{"compound": "Hg7SeTe6", "space_group": "R3m, rhombohedral", "method": "Stillinger-Weber (force field)", "shear modulus (VRH average) [GPa]": 14.87, "E_VRH [GPa]": 40.04, "c11 [GPa]": 65.36, "c12 [GPa]": 33.84, "c13 [GPa]": 31.32, "c33 [GPa]": 67.52}
{"compound": "MgCdAg2Sc2Te6", "space_group": "P1, triclinic", "method": "r2SCAN", "shear modulus (VRH average) [GPa]": 8.85, "E_VRH [GPa]": 24.73, "maximum zone-centre vibrational frequency of the computational cell [cm-1]": 253.7, "enthalpy of mixing ΔH_mix from the Cm end members MgAgScTe3 and CdAgScTe3 [meV per atom]": 0.195, "ν_H": 0.397, "v_L (polycrystal) [km s⁻¹]": 3.258}